crystal, space group, system, functional, result
CdHg3ZnSTe4, Cm, -, Stillinger-Weber (force field), aggregate shear-wave velocity V_S 1.571 km s⁻¹; Θ_D (elastic) 167.8 K
ordered MgGe₀.₅Sn₀.₅, No. 139, -, GGA-PBEsol, elastic constant C13 39.85 GPa; elastic constant C33 88.72 GPa; elastic constant C44 13.22 GPa; ħω_p (directional average) 9.409 eV; ω_p (basal plane) 10.20 eV; direction-averaged ρλ 7.608 10⁻¹⁶ Ω m²
ZrVAl2, P4/mmm, -, GGA-PBEsol, volume 16.3 Å³/atom
sodium copper iodide (Na₄CuI₅), No. 71, -, evGW0@r²SCAN, calculated smallest valence-to-conduction band gap at the same k-point 3.556 eV
Nb-V-W compound NbVW, No. 164, -, PET-MAD-S 1.6 (machine-learned potential), VRH shear modulus G 46.29 GPa; Young's modulus (Voigt–Reuss–Hill average) 127.1 GPa; elastic constant C11 231.9 GPa; elastic constant C12 141.2 GPa; elastic constant C13 134.0 GPa; elastic constant C33 222.6 GPa
CdAs₂PbO₆, No. 146, -, GGA-PBEsol, bulk modulus K 33 GPa
lanthanum yttrium oxide (La₃YO), No. 221, pressurized to 1 GPa, AM05, volume 26.1 Å³/atom
Sr₄As₂HBr, No. 166, -, LDA, volume 27.5 Å³/atom
CaPd2Ga3, P6/mmm, -, HSE12+SOC, volume 17.9 Å³/atom
lanthanum ruthenium arsenide (LaRu₂As₂), No. 139, -, WC, D(E) averaged from about 0.2 eV below to about 0.2 eV above E_F 0.516 states/eV per atom
Ga₃PSb₂, No. 25, -, PET-OMat-S (machine-learned potential), "κ_l,avg (300 K) 10.93 W/(m·K); average κ_L at 300 K (isotopically pure) 11.10 W/(m·K)"
iron zinc silicide (Fe₆ZnSi), No. 123, -, GGA-PBEsol, aggregate shear-wave velocity V_S 3.106 km s⁻¹; Θ_D (elastic) 466.5 K